Simulation summary

M-gadolinium niobate, substitutional phosphorus impurity at the oxygen site (3-fold site), on 1 of 16 sublattice sites by DFT-PBEsol => lattice constant a 7.177 Å, lattice constant b 11.30 Å, lattice constant c 5.170 Å, mean distance from the doped site to its nearest neighbour 2.405 Å, change in volume per atom 4.263 %
monoclinic MgPd3P (#11), (010) surface, film 5.9 angstroms in thickness by DFT (r2SCAN) => theoretical band gap 0.00 eV
rhombohedral RbLi2YCl6 (#148), (11-20) surface, film 9.7 angstroms in thickness by hybrid DFT (HSE06) => surface energy 0.20 J/m²
CoNi2 (Immm) by HISS => density of states within about 0.2 eV of the Fermi level 0.305 states/eV per atom, spin polarisation near the Fermi level -38.26 %, largest spin moment on one atom 2.208 μB
tetragonal Zn2OSe (#122), (110) surface, film 5.4 angstroms in thickness by DFT-PBEsol => electron affinity 4.19 eV
orthorhombic Zr4PN2 (#63), substitutional oxygen impurity at the nitrogen site, on 1 of 8 sublattice sites by DFT (r2SCAN) => lattice constant a 3.405 Å, lattice constant b 10.84 Å, lattice constant c 11.41 Å, mean distance from the doped site to its 6 nearest neighbours 2.340 Å, change in volume per atom 0.010 %
CoGaGe, thin film exposing the (110) face, ≈10-Å-thick layer with the outermost Co substituted by Fe, indices in the ordered crystal's lattice basis by DFT-PBEsol => density of states within about 0.2 eV of the Fermi level 0.784 states/eV per atom, spin polarisation near the Fermi level -25.75 %, largest spin moment on one atom 1.693 μB
orthorhombic IrNiCu2Al4 (#35), neutral iridium vacancy defect, 32-atom supercell by r2SCAN+rVV10 => density of states within about 0.4 eV of the Fermi level 0.291 states/eV per atom
monoclinic Cd2Hg3SeTe4 (#5) by DFT (r2SCAN) (remark: doubtful: the gap is so narrow that the bands may be crossed or inverted) => theoretical band gap 0.08 eV
trigonal indium(I) selenide (#164), substitutional cadmium impurity at the indium site, on 1 of 18 sublattice sites by hybrid DFT (HSE06) (remark: doubtful: it includes the strain energy of another functional's geometry) => substitution energy -0.06 eV
monoclinic Pt2SSe2Te (#4), 2D form, 1 layer thick by hybrid DFT (HSE06) (remark: doubtful) => ionization energy 6.17 eV
tetragonal copper(II) oxide (#131), substitutional tungsten impurity at the copper site, on 1 of 16 sublattice sites by r2SCAN+rVV10 (remark: doubtful: it includes the strain energy of another functional's geometry) => substitution energy -0.37 eV
anti-CdI2-type dititanium oxide, substitutional rhenium impurity at the titanium site, on 1 of 18 sublattice sites by WC => density of states within about 0.4 eV of the Fermi level 0.486 states/eV per atom
ZrTaMo2S8 (Pmm2), W substituting for Mo (site 1 of 2), 1 in 4 by BEEF-vdW => density of states within about 0.4 eV of the Fermi level 0.515 states/eV per atom
tetragonal TiNbSe (#129), 2D form, 2-layer-thick film by DFT (LDA) => cleavage energy 0.37 J/m²
tetragonal Ba4RhO6 (#139), substitutional strontium impurity at the barium site (6-fold site), on 1 of 12 sublattice sites by PET-OMat-S (machine-learned potential) => substitution energy -0.22 eV